GGA-PBEsol gives the band of the bend of OH bonded to Si (mixed with the Si-O stretch of OH bonded to Si; motion of the slab's own bonds; 4 modes per cell) at the reacting site before the step O-H* + HfCp2Cl2 → O-Hf(C5H5)2Cl* + HCl on α-cristobalite SiO2(101) with a single-silanol density of 4.9 nm⁻² (supercell cross-section 1.6 nm²) (remark: such values missed their lab check in r2SCAN+rVV10) an intensity-weighted ⟨ν̃_harm⟩ of 992 cm-1.
rev-vdW-DF2 gives the band of the antisymmetric Hf-O stretch of O bonded to two Hf (one mode per cell) at the reacting site after the step O-HfCl3* + H2O → O-HfCl2(OH)* + HCl (earlier: HfCl4 binds at O-H and loses Cl as HCl) on amorphous HfO2 with 6.7 OH per nm² (1.2 nm² cell) (remark: such values missed their lab check in r2SCAN+rVV10; one small patch, and a learned potential made the glass; the product may have lower forms) a harmonic frequency ω of 778 cm-1.
rev-vdW-DF2 predicts that the band of the Hf-N stretch of NH bonded to Hf and Si (one mode per cell) at the reacting site after the step N-H* + Hf(NEtMe)4 → N-Hf(NEtMe)3* + HNEtMe on Si(100)-(2×1):H,NH2 (one of each per dimer, NH2 at the same end of every dimer in a row) (supercell cross-section 1.2 nm²) (remark: the product may have lower forms) has a harmonic frequency ω of 453 cm-1.
r²SCAN predicts that the (F_{i}–Si_{Zr}) defect complex in monoclinic ZrO2 (space group No. 14) (charge -1, C1 symmetry, local vibrational mode: the 4th highest of 4) (remark: its lab check passed, but had no case like this) has a harmonic frequency ω of 911 cm-1, a harmonic frequency with the defect's ²⁸Si replaced by ³⁰Si of 906 cm-1 and a harmonic vibrational frequency with ¹⁸O substituted for ¹⁶O at an O site 1.62 Å from the defect Si atom of 879 cm-1.
r²SCAN predicts that the (V_{Zn}–N_{O}) defect complex in zincite (ZnO) (charge +1, C1 symmetry, local vibrational mode: the highest of 3, mainly a stretch of O-N) (remark: its lab check passed, but had no case like this; the defect's name may not fit its relaxed structure) has a harmonic frequency ω of 1477 cm-1, a ν̃_harm (¹⁴N → ¹⁵N at the defect's N) of 1451 cm-1 and a harmonic vibrational frequency with ¹⁸O substituted for ¹⁶O at an O site 1.24 Å from the defect N atom of 1437 cm-1.
r2SCAN+rVV10 predicts that a gain peak (mostly the antisymmetric C-H stretch of CH3 bonded to Si) in the infrared difference spectrum (after less before, reacting groups only, field normal to the surface, 20 cm-1 line width) of the step O-H* + SiMe3(NMe2) → O-SiMe3* + HNMe2 on OH-terminated amorphous InGaZnO4 (6.9 OH nm⁻²) (supercell cross-section 1.2 nm²) (remark: such values missed their lab check in r2SCAN+rVV10; one small patch, and a learned potential made the glass; the product may have lower forms) has a harmonic frequency ω of 3092 cm-1.
HSE06 at r2SCAN's lattice predicts that the (C_{Si}–B_{Si}) defect complex in 3C-SiC (space group No. 216) (3C polytype, charge +1, Cs symmetry, local vibrational mode: the 2nd highest of 6, mostly of atoms other than the defect's C and B, in a phonon gap) (remark: its lab check passed, but had no case like this; the structure may be metastable in r2SCAN) has a harmonic frequency ω of 719 cm-1.
r2SCAN+rVV10 predicts that the band of the antisymmetric C-H stretch of CH3 bonded to N (2 modes per cell) at the reacting site after the step NMe2* → NMe* + CH3* (earlier: NMe2 is adsorbed alone) on clean Mo(110) surface (supercell cross-section 1.1 nm²) (remark: such values missed their lab check in r2SCAN+rVV10; the product may have lower forms) has an intensity-weighted ⟨ν̃_harm⟩ of 3046 cm-1, a fundamental frequency in the Morse oscillator model of 2912 cm-1 and a harmonic frequency with H replaced by D of 2258 cm-1.
rev-vdW-DF2 predicts that the band of the bend of NH bonded to Ru and Si (mixed with the bend of CH bonded to two C and Ru; the higher in wavenumber of 2 such; one mode per cell) at the reacting site after the step N-H* + RuCp2 → N-Ru(C5H5)* + CpH on β-Si3N4(0001) with 6.0 NH2/nm² and 6.0 NH/nm² (supercell cross-section 1.5 nm²) (remark: such values missed their lab check in r2SCAN+rVV10; the product may have lower forms) has a harmonic frequency ω of 1004 cm-1.
r²SCAN gives Ga on Al's site next to interstitial H in theta-Al2O3 (space group C2/m) (charge +1, C1 symmetry, local vibrational mode: the 3rd highest of 3, a bend or wag of H across its bonds to O and O) a harmonic frequency ω of 1424 cm-1, a vibrational wavenumber in the harmonic approximation using a cell with 100 sites and a single k point of 1426 cm-1 and an ω_harm (defect H → D) of 1038 cm-1.
r²SCAN predicts that Hf on Ge's site next to Si on Ge's site in α-quartz GeO2 (space group P3121) (charge 0, C1 symmetry, local vibrational mode: the 9th highest of 9, in a phonon gap) (remark: its lab check passed, but had no case like this) has a harmonic frequency ω of 365 cm-1 and a harmonic frequency with the defect's ²⁸Si replaced by ³⁰Si of 363 cm-1.
rev-vdW-DF2 predicts that the band of the symmetric Ru-C stretch of CH2 bonded to C and two Ru (one mode per cell) at the reacting site after the step Et* → CH2=CH2* + H* (earlier: Et is adsorbed alone) on clean Ru(0001) surface (supercell cross-section 1.0 nm²) (remark: such values missed their lab check in r2SCAN+rVV10; the product may have lower forms) has a harmonic frequency ω of 373 cm-1.
HSE06 at r2SCAN's lattice gives the (Ti_{Mg}–B_{Mg}) defect complex in periclase (MgO) (charge +3, Cs symmetry, local vibrational mode: the 3rd highest of 4, mostly of atoms other than the defect's B) (remark: its lab check passed, but had no case like this) a harmonic frequency ω of 881 cm-1.
r2SCAN+rVV10 gives the band of the bend of SiH bonded to Cl and two Ir (the higher in wavenumber of 2 such; one mode per cell) at the reacting site before the step SiH2Cl* → SiH2* + Cl* (earlier: SiH2Cl2 dissociates at its bond to Cl) on bare Ir(111) (1.0 nm² cell) (remark: such values missed their lab check in r2SCAN+rVV10; one H had left the Si atom beforehand, which the equation doesn't show) a harmonic frequency ω of 761 cm-1 and a harmonic frequency with H replaced by D of 554 cm-1.
GGA-PBEsol gives the band of the Si-H stretch of SiH bonded to two Ge and Si (one mode per cell) at the reacting site after the step PH3(g) → PH2* + H* (at the two atoms of one dimer (bare Si and bare Si)) on clean Si0.25Ge0.75(001) with the 2×1 reconstruction (supercell cross-section 2.5 nm²) (remark: the product may have lower forms) a harmonic frequency ω of 2092 cm-1.
PBEsol at r2SCAN's lattice gives Be_{In} in zinc-blende InP (space group No. 216) (charge -1, Td symmetry, local vibrational mode: the highest of 2, 3-fold degenerate) a vibrational wavenumber in the harmonic approximation using a cell with 64 sites and a single k point of 464 cm-1.